Calculated properties

r2SCAN run on Zr2LaN3 (P-3m1), (10-13) surface plane finished: vacuum work function = 2.12 eV
r2SCAN run on GeC2N4 (P-4n2), (221) surface plane finished: surface energy σ = 0.59 J/m^2
r2SCAN run on MgPb2CaO6 (R3) finished: V/N = 13.2 Å^3/atom
r²SCAN+rVV10 run on BiBa2KI2 (R-3m) finished: volumetric mass density = 4.70 g/cc, energy above the convex hull of competing phases = 22 meV atom⁻¹, atomization energy per atom = 3.40 eV atom⁻¹
r2SCAN run on Ag5MnSb2 (Pmm2), (101) surface plane finished: surface energy σ = 0.59 J/m^2
r2SCAN run on Mo2Zr34O37 (Amm2) finished: heat of formation = -2.81 eV atom⁻¹
r2SCAN run on KScZr2O2N2 (R-3m) finished: heat of formation = -2.39 eV atom⁻¹
r2SCAN run on MgCdBe2S4 (I-4) finished: compression modulus = 76 GPa
r2SCAN run on PdPbTe2F2 (R-3m) finished: V/N = 23.4 Å^3/atom
r2SCAN run on FeMn4Ge3 (P-31m), (10-12) surface plane finished: vacuum work function = 4.39 eV
r2SCAN run on WScC2 (P63/mmc) finished: r2SCAN-calculated hydrogen adsorption energy ΔE_H = -1.47 eV
r²SCAN+rVV10 run on CsCu4Sb3 (P4/mmm) finished: net spin moment = 0.00 μB per atom
HSE06, as a correction to r²SCAN+rVV10 run on HgZn13Ga2Al2S16Cl8 (P-4), (001) surface finished: ionisation energy (IE) of the most stable crystal face calculated with HSE06 = 9.06 eV, electron affinity (EA) from the HSE06 hybrid functional = 6.22 eV
r2SCAN run on Ba10As6O26 (P-3) finished: volumetric mass density = 5.05 g/cc, energy above the convex hull of competing phases = 19 meV atom⁻¹, atomization energy per atom = 5.13 eV atom⁻¹
r2SCAN run on Zr4HgSr23O32 (Amm2), (011) surface plane finished: surface energy σ = 0.63 J/m^2
r2SCAN run on NbBa2TlO6 (Fm-3m) finished: volumetric mass density = 7.39 g/cc, energy above the convex hull of competing phases = -24 meV atom⁻¹, atomization energy per atom = 5.54 eV atom⁻¹
r²SCAN+rVV10 run on Bi4NbBa4 (P42/nmc) finished: maximum atomic magnetic moment μ_max = 0.56 Bohr magnetons, spontaneous magnetization = 0.03 T, E(lowest non-FM order) − E(FM) = 42 meV per magnetic atom
the single-layer tool (HSE06, on r²SCAN+rVV10's structure) run on Sr2Pb6La4V5S22 (P-1), orbitals: La Pb S Sr V finished: HSE06 band gap of the free-standing monolayer = 0.81 eV
r²SCAN+rVV10 run on Cu2SrGeSe4 (Ama2) finished: net spin moment = 0.00 μB per atom
r2SCAN run on Sc5Os2O12 (C2/m) finished: V/N = 11.3 Å^3/atom
r2SCAN run on LiBaSr2CuSc2O5Te2 (I-4m2) finished: net spin moment = 0.00 μB per atom
r²SCAN+U run on Mn3Co2O8 (P4332) finished: calculated energy gap = 1.61 eV
r2SCAN run on HfCuRbS3 (Cmcm), (110) surface plane finished: surface energy σ = 0.54 J/m^2
r2SCAN run on PmAlO3 (I4/mcm) finished: V/N = 10.4 Å^3/atom